Calculated properties

compound; space group; functional; result; experimental value
alpha-titanium nitride iodide; -; r2SCAN+rVV10; "density 5.02 g/cm³; energy above competing phases -1 meV/atom; cohesive energy 5.11 eV/atom"; -
Sr2Te7O16; P1; r2SCAN meta-GGA; "density 5.11 g/cm³; energy above competing phases 63 meV/atom; cohesive energy 4.03 eV/atom"; -
Al6WO12; R-3, rhombohedral; r2SCAN meta-GGA; "density 5.20 g/cm³; energy above competing phases 137 meV/atom; cohesive energy 6.31 eV/atom"; -
KSr2Ca2Pt4Zn2P6; P-3m1, trigonal; r2SCAN meta-GGA; "density 6.42 g/cm³; energy above competing phases 52 meV/atom; cohesive energy 4.22 eV/atom; states at Fermi level 0.40 per eV per atom"; -
SnS (tin(II) sulfide); P2_13, cubic; r2SCAN+rVV10; "density 4.71 g/cm³; energy above competing phases 52 meV/atom; cohesive energy 3.74 eV/atom"; "SnS (Pnma): cohesive energy = 682 kJ/mol (heats of formation); SnS (herzenbergite, Pnma): density = 5.197 g/cm³ (calculated from cell, X-ray)"
Y2Ge3; Fmmm, orthorhombic; r2SCAN meta-GGA; "density 5.87 g/cm³; energy above competing phases -8 meV/atom; cohesive energy 4.80 eV/atom; states at Fermi level 0.30 per eV per atom"; -
CaLaSn6; Fm-3m, cubic; r2SCAN meta-GGA; "density 6.78 g/cm³; energy above competing phases 29 meV/atom; cohesive energy 3.62 eV/atom; states at Fermi level 0.50 per eV per atom"; -
GeSi8C9; I-4m2; HSE06 hybrid DFT; "density 3.58 g/cm³; energy above competing phases 46 meV/atom"; -
PdSi12As6; R-3, rhombohedral; r2SCAN meta-GGA; "density 3.65 g/cm³; cohesive energy 4.09 eV/atom"; -
FeNbO4 (iron orthoniobate); Pmmn, orthorhombic; r2SCAN+U; "density 5.28 g/cm³; energy above competing phases 28 meV/atom"; -
TiW7C; P4/mmm; r2SCAN meta-GGA; "density 16.64 g/cm³; energy above competing phases 78 meV/atom; cohesive energy 7.70 eV/atom; states at Fermi level 0.39 per eV per atom"; -
ordered ScIrGe0.5Si0.5; Pmc2_1, orthorhombic; r2SCAN meta-GGA; "density 9.77 g/cm³; energy above competing phases 13 meV/atom; cohesive energy 6.28 eV/atom; states at Fermi level 0.23 per eV per atom"; -
Na4Li8Sn3Sb; P6_3mc, hexagonal; r2SCAN meta-GGA; "density 3.00 g/cm³; energy above competing phases 32 meV/atom; cohesive energy 2.25 eV/atom; states at Fermi level 0.14 per eV per atom"; -
MgSi16O32; P2/m; r2SCAN meta-GGA; "density 1.98 g/cm³; energy above competing phases 87 meV/atom; cohesive energy 6.32 eV/atom"; -
Ca2Bi2TiTa2O12; P1; r2SCAN meta-GGA; "density 7.47 g/cm³; energy above competing phases 8 meV/atom; cohesive energy 6.16 eV/atom"; -
Ag2MgAl2Se5; P2_1, monoclinic; r2SCAN+rVV10; "density 4.61 g/cm³; energy above competing phases 27 meV/atom; cohesive energy 3.75 eV/atom"; -